Simulation summary

When Ti2TaC2N (P-3m1) is calculated with DFT (r2SCAN), the density of states within about 0.2 eV of the Fermi level is 0.335 states/eV per atom.

When the (10-10) RhMg2Si surface (P63/mmc) (7.2 Å thin film) is calculated with HISS, the density of states within about 0.2 eV of the Fermi level is 0.400 states/eV per atom.

We ran DFT (PBEsol) on the (010) surface of WAlO4 (P21/c) (9.0 Å film) and found that its density of states within about 0.2 eV of the Fermi level is 0.406 states/eV per atom.

We ran DFT (PBEsol) on the (100) AgZrMg surface (P4/nmm) (11.5 Å thin film) and found that its density of states within about 0.2 eV of the Fermi level is 0.699 states/eV per atom.

We ran TM on the (110) GaInAsSb surface (P4mm) (13.4 Å thin film) and found that its density of states within about 0.2 eV of the Fermi level is 0.380 states/eV per atom.

We ran DFT (r2SCAN) on a (10-11)-oriented film of Ni6Nb2Ta5 (thickness ≈ 8 Å, indices referred to the ordered cell, Mo substituted for the outermost Nb) and found that its density of states within about 0.2 eV of the Fermi level is 1.018 states/eV per atom.

When the (100) PdLaSi surface (I41md) (8.5 Å thin film) is calculated with DFT (r2SCAN), the density of states within about 0.2 eV of the Fermi level is 0.555 states/eV per atom.

When the (001) surface of Ni2GeSi (P21/m) (5.7 Å film) is calculated with DFT (r2SCAN), the density of states within about 0.2 eV of the Fermi level is 0.511 states/eV per atom.

When the (001) AlCoTi surface (Cmcm) (10.0 Å thin film) is calculated with HSE12, the density of states within about 0.2 eV of the Fermi level is 0.387 states/eV per atom.

We ran vdW-DF-cx on the (100) WHfO4 surface (P4/nmm) (5.3 Å thin film) (remark: doubtful: the cells may differ in a second way, such as a distortion that only some of them made, so their differences needn't come from the stated change) and found that its density of states within about 0.2 eV of the Fermi level is 0.582 states/eV per atom.

When the (001) surface of IrCo (I41/amd) (9.3 Å film) is calculated with hybrid DFT (HSE06), the density of states within about 0.2 eV of the Fermi level is 0.528 states/eV per atom, the spin polarisation near the Fermi level is 1.94 % and the largest spin moment on one atom is 2.172 μB.

When the (010) Pt2BaAsSb surface (P21/m) (6.9 Å thin film) is calculated with hybrid DFT (HSE06) (remark: doubtful: the cell's symmetry or starting geometry may have kept it from a lower structure), the density of states within about 0.2 eV of the Fermi level is 0.401 states/eV per atom.

We ran r2SCAN+rVV10 on Hf4SbAs2P (P-6m2) and found that its density of states within about 0.2 eV of the Fermi level is 0.242 states/eV per atom.

We ran DFT (r2SCAN) on the (100) FeSrB surface (P4/nmm) (3.7 Å thin film) and found that its density of states within about 0.2 eV of the Fermi level is 0.650 states/eV per atom and its spin polarisation near the Fermi level is 9.83 %.

When the (100) VAgSrTe3 surface (P21/m) (7.6 Å thin film) is calculated with PBEsol+SOC, the density of states within about 0.2 eV of the Fermi level is 0.631 states/eV per atom, the largest spin moment on one atom is 2.108 μB and the largest orbital moment on one atom, in size is 0.032 μB.

We ran DFT (r2SCAN) on the (010) In2Ag4Au5 surface (Pbam) (9.3 Å thin film) (remark: doubtful) and found that its density of states within about 0.2 eV of the Fermi level is 0.328 states/eV per atom.

When the (11-20) Bi3In4Au3 surface (P3m1) (6.7 Å thin film) is calculated with HSE12 (remark: doubtful), the density of states within about 0.2 eV of the Fermi level is 0.190 states/eV per atom.

We ran hybrid DFT (HSE06) on a (110)-oriented film of InCuRhZr (approximately 9 Å thick, with Ag on the outermost Cu sites) and found that its density of states within about 0.2 eV of the Fermi level is 0.510 states/eV per atom.

We ran r2SCAN+SOC on the (100) CuPt2Y surface (I4/mmm) (4.1 Å thin film) and found that its density of states within about 0.2 eV of the Fermi level is 0.457 states/eV per atom.

When the (100) surface of HfTaNb (I4mm) (8.4 Å film) is calculated with WC, the density of states within about 0.2 eV of the Fermi level is 1.230 states/eV per atom.

When RuSc6P2 (P-62m) is calculated with r2SCAN+rVV10+SOC, the density of states within about 0.2 eV of the Fermi level is 1.112 states/eV per atom.

We ran AM05 on Ga5YLa4 (P4/mmm) and found that its density of states within about 0.2 eV of the Fermi level is 0.582 states/eV per atom.

We ran optB86b-vdW on a (100)-oriented film of IrO2 (with a thickness of about 9 Å) and found that its density of states within about 0.2 eV of the Fermi level is 0.727 states/eV per atom.

We ran DFT (r2SCAN) on Fe (Fm-3m) and found that its density of states within about 0.2 eV of the Fermi level is 0.778 states/eV per atom, its mean Fermi velocity is 4.083 10⁵ m/s and its spin polarisation near the Fermi level is -69.05 %.